Computed values

SrCuAlSi2S7 (space group P31, no. 144) | DFT-HSE06 | calculated minimum vertical gap between the valence and conduction bands 2.78 eV
P63/mmc Zr(0001) on F-43m BAs(111)A, fit 3 | r²SCAN+rVV10 with HSE06 band edges (remark: this method failed a lab check: a barrier's change between two metals on one substrate) | electron Schottky barrier 0.833 eV | hole Schottky barrier 0.921 eV
cubic NaCl(100)/cubic PtP2(100) stack | r²SCAN+rVV10 | work of separation 0.418 J m⁻² | minimum distance across the interface d_min 2.86 Å | interface dipole Δ -0.867 eV
trigonal SiO2(01-11) on cubic HfO2(110), fit 2 | r²SCAN+rVV10 with HSE06 band edges | valence band step from HfO2 to SiO2 -0.990 eV | conduction band step from HfO2 to SiO2 1.44 eV
tetragonal MnPt(001)/cubic BaZrO3(100) stack | r²SCAN+rVV10 | minimum distance across the interface d_min 2.06 Å | interface dipole Δ 1.80 eV
film of orthorhombic YGe3(001) on cubic NaBr(100) | r²SCAN+rVV10 with HSE06 band edges (remark: this method failed a lab check: a barrier's change between two metals on one substrate) | electron Schottky barrier 2.00 eV | hole Schottky barrier 3.33 eV
cubic InP(110)/monoclinic As2Te3(201) stack | r²SCAN+rVV10 | work of separation 0.323 J m⁻² | minimum distance across the interface d_min 2.50 Å | interface dipole Δ 0.282 eV
CaThB2N4 (space group R32, no. 155) | DFT-r2SCAN | mean atomic volume 11.9 A^3/atom
GaP0.3125Sb0.6875/Ge on In0.25Ga0.75As(110) | HSE06 + SOC (remark: this method failed a lab check: barrier for electrons) | conduction band step from GaP0.3125Sb0.6875 to Ge -0.349 eV
CdIn2GeN4 (space group Pmn21), (120) surface | DFT-r2SCAN | specific surface energy 1.48 J m⁻²
cubic NaI(100) on orthorhombic P(010) | r²SCAN+rVV10 with HSE06 band edges | valence band step from P to NaI -1.55 eV | conduction band step from P to NaI 2.52 eV
P6/mmm LaGa2(0001) on Fm-3m BaF2(111) | r²SCAN+rVV10 with HSE06 band edges (remark: this method failed a lab check: a barrier's change between two metals on one substrate) | electron Schottky barrier 1.02 eV | hole Schottky barrier 7.81 eV